Calculated properties

cesium calcium hydride (R-3m), v_H⁰, biaxial ε_∥ = -1%, (111) plane in the ordered lattice's basis, cell size 45 atoms, μ_i at pure-element values | PBE+D4 (remark: doubtful: it includes the strain energy of another functional's geometry) | defect formation energy 1.7 eV
Pb3S2Se (I4/mmm), neutral S vacancy, 30-atom cell, from the pure elements | PBEsol | defect formation energy 2.2 eV
Mg2Zn3S5 (Cm), Mg_Zn⁰ (site 3 of 3), supercell size: 30 atoms, reference: pure elements | LAK (remark: doubtful: it includes the strain energy of another functional's geometry) | defect formation energy -1.1 eV
chalcopyrite silver indium sulfide (I-42d), v_Ag⁰, supercell size: 32 atoms, reference: pure elements | WC (remark: doubtful: it includes the strain energy of another functional's geometry) | defect formation energy 1.1 eV
HfZrGe2O8 (I-4), Zr_Ge⁰ (site 2 of 2), supercell size: 24 atoms, reference: pure elements | PBEsol | defect formation energy -4.5 eV
BiSb3Se3Te3, Se_Sb⁰ (next to 3 Se and 3 Te) in a sheet, supercell size: 20 atoms, reference: pure elements | PET-OMat-S (machine-learned potential) | defect formation energy 1.1 eV
NbMoC2 (P-3m1), neutral C interstitial, 36-atom cell, from the pure elements | r2SCAN+rVV10 (remark: doubtful: it includes the strain energy of another functional's geometry) | defect formation energy 1.9 eV
GaB3As3Sb (Pmm2), B_As⁰ (site 2 of 3), supercell size: 32 atoms, reference: pure elements | PBEsol | defect formation energy 0.9 eV